First-principles data

GaAl3AsSb3(11-20) surface [P3m1], t_film = 8.5 Å by DFT (LDA) -> calculated smallest direct gap 1.305 eV
In3Ga3Al2P8 [P-4], neutral Ga-on-In antisite (site 2 of 2), 32-atom cell, from the pure elements by hybrid DFT (HSE06) (remark: doubtful: it includes the strain energy of another functional's geometry) -> formation energy -0.33 eV
Ce3TiSb5 [P6_3/mcm], Cd_Sb (8-fold site), 1 in every 20 substituted by DFT-PBEsol -> lattice constant a 9.170 Å, lattice constant c 6.145 Å, mean distance from the doped site to its 8 nearest neighbours 3.242 Å, change in volume per atom -0.351 %
HgZn4S3Se2 [Imm2], neutral v_Zn (site 4 of 4), relative to the pure elements, supercell of 30 atoms by PET-OMat-S (machine-learned potential) -> formation energy 3.44 eV
In3Al3P4As2 [P3m1], S_P (site 4 of 4), 1 in every 12 substituted by DFT (r2SCAN) -> substitution energy 0.40 eV
NaAcTe2, slab cut parallel to the (11-20) plane, roughly 9 Å in thickness, a {110} face of the cubic parent, outermost actinium substituted with antimony by DFT-PBEsol -> ionization potential 5.07 eV
WMnPd14 [P4/mmm], neutral v_Pd (site 2 of 5), 32-site supercell by r²SCAN+rVV10 -> density of states within about 0.4 eV of the Fermi level 1.004 states/eV per atom, spin polarisation near the Fermi level -3.86 %, net spin moment of the cell 9.309 μB, largest spin moment on one atom 4.214 μB
TiAg4 [I4/m] by r²SCAN+SOC -> calculated band gap 0.00 eV
Cd2SnGeAs4(100) surface [I-42m], t_film = 8.8 Å by hybrid DFT (HSE06) (remark: doubtful: it includes the strain energy of another functional's geometry) -> surface energy 0.64 J/m²
Mn6Fe6CoNi2 [Cm] by DFT-PBEsol (remark: doubtful) -> formation energy 0.02 eV per atom
VCo3Si5 [I-4m2], Pd_Co (next to 8 Si), 1 in every 12 substituted by hybrid DFT (HSE06) -> substitution energy -0.47 eV
Ga5AlSb6 [Pmm2], neutral Sb vacancy (site 1 of 4), 24-atom cell by DFT (LDA) -> calculated gap between filled and empty levels 0.000 eV
Ba2Zn2Al(010) surface [C2/m], t_film = 9.9 Å by hybrid DFT (HSE06) -> work function 2.52 eV
RbBeCl3(010) surface [Cmc2_1], t_film = 13.7 Å by hybrid DFT (HSE06) -> calculated band gap 6.39 eV
double perovskite La2FeCoO6 [R-3] by DFT-PBEsol -> largest spin moment on one atom 3.455 μB
Nb2W2MoC5 [P3m1], neutral W_Mo, 40-site supercell by DFT (r2SCAN) -> density of states within about 0.4 eV of the Fermi level 0.406 states/eV per atom
Ti2WRu [P4/mmm] by DFT (r2SCAN) -> lattice constant a 3.092 Å, lattice constant c 6.332 Å
InAl3AsSb3 [Pm], neutral As_Sb (next to 4 Al), relative to the pure elements, supercell of 32 atoms by DFT (LDA) (remark: doubtful: it includes the strain energy of another functional's geometry) -> formation energy -0.14 eV
YLuO3(0001) surface [R-3], t_film = 19.8 Å by hybrid DFT (HSE06) -> calculated smallest direct gap 3.566 eV
Ge8SSe2Te5 [Pm], neutral Se-on-Te antisite (site 5 of 5), 32-atom cell, from the pure elements by hybrid DFT (HSE06) -> formation energy -0.20 eV
TiSnPt2Se8 [Cm] by HSE06+D3 -> calculated smallest direct gap 1.354 eV
ZrV6Sn4 [C2/m], neutral Va_Sn (12-fold site), 33-site supercell by DFT-PBEsol (remark: doubtful: it relaxed to a cell whose proportions differ from the given one's by over 8%) -> density of states within about 0.4 eV of the Fermi level 0.782 states/eV per atom
Pb3SnS4 [Pmn2_1], Se_S (site 2 of 3), 1 in every 16 substituted by DFT-PBEsol -> calculated gap between filled and empty levels 0.000 eV
ZrCo3B2 [R-3m], Y_Zr (site 1 of 2), 1 in every 6 substituted by PET-OMAD-S (machine-learned potential) -> substitution energy 0.75 eV